First-principles data

* magnesium oxide (MgO), Cu_Mg, charge-neutral, 1 unpaired spin: r²SCAN smallest eigenvalue of the on-site force-constant matrix of Cu 10.0 eV/Å², on-site force constant of Cu along the intermediate principal axis 10.0 eV/Å², on-site spring constant k_max of copper in the direction of greatest stiffness 13.4 eV/Å²
* a-InZnO (In:Zn = 1:1), Zn atom (bonded to 4 O; 3.24 Å from the defect) at an O vacancy holding two H (charge 0; as two H on metals; the missing O was bonded to 3 In and 1 Zn; nearest metals Zn at 1.9 Å, In at 2.1 Å, In at 2.2 Å, In at 2.8 Å and In at 3.0 Å): r²SCAN (remark: such values missed their lab check; a learned potential made the glass) electric quadrupole interaction constant C_Q(⁶⁷Zn) -16.7 MHz, quadrupolar asymmetry parameter ηQ 0.86
* cleavage of the Si–N bond of the silicon nitride cluster model Si(OH)3-NH2 by H3PO4 in aqueous solution, no added explicit waters, c(etchant) = 1 mol dm⁻³, via an associative pathway: r2SCAN-D4/SMD//B3LYP-D4 (remark: this method missed its lab check; ωB97M-V's Si-N barriers are far below those from measured etch rates) free energy of activation ΔG_act (25 °C, max. rise from reactants or any prior minimum) 23.6 kJ mol⁻¹, per-bond log10 TST rate (rate in s⁻¹) for 1 M etchant at T = 25 °C 8.7
* nitrogen substituting for oxygen near the interface of amorphous Al2O3 on amorphous InGaZnO4, interface 2, depth 0.4 Å into a-Al2O3, CN(Al) = 2, CN(In) = 2: HSE06 (remark: one site in one model; includes a wider rearrangement of the stack; an unsure charge correction; this method missed its lab check) ε(+4/+2) − E_VBM, a-Al2O3 1.74 eV, energy from the +4/+2 transition level up to the amorphous Al2O3 CBM 3.70 eV
* bare Mo(110), ordered monolayer of the thiol C11H25NS (R-SH → RS* + ½ H2, R = 11-aminoundecyl), 4.09 molecules per nm², 2 per cell: rev-vdW-DF2 n(gauche) for the tail bonds 0 per cell, mean number of adsorbate–substrate bonds 3.5 per molecule, average S–Mo bond length (molecule–surface) 2.51 Å
* gaseous TeH(NHtBu), name: (tert-butylamido)hydridotellurium: binary-encounter-Bethe (BEB) theory on Hartree-Fock orbitals with an ωB97M-V threshold (remark: not checked against measurements) electron energy at the peak of the ionisation cross section 69 eV
* reaction RuCl4* → RuCl3* + Cl* on Ru/Si-terminated CsCl-type RuSi(110) with 16.5 Ru per nm² preadsorbed, 0.97 nm² surface supercell: rev-vdW-DF2 (remark: this method missed its lab check on clean surfaces' barriers; the program warned about an electronic state) saddle-point energy with respect to the gaseous reactant -7.04 eV, transition-state energy relative to that on the clean surface, both referenced to the gas phase -3.06 eV
* gaseous Ta(O)H, name: hydridooxotantalum: binary-encounter-Bethe (BEB) theory on G0W0 levels//ωB97X-D3(BJ) (remark: not checked against measurements; a ground state's spin is unsure) electron-impact total ionization cross section (TICS) at 50 eV 7.66 Å², electron-impact total ionization cross section (TICS) at 70 eV 7.88 Å², electron-impact total ionization cross section (TICS) at 100 eV 7.57 Å², electron-impact total ionization cross section (TICS) at 200 eV 5.99 Å², electron-impact total ionization cross section (TICS) at 500 eV 3.54 Å², electron-impact total ionization cross section (TICS) at 1000 eV 2.15 Å²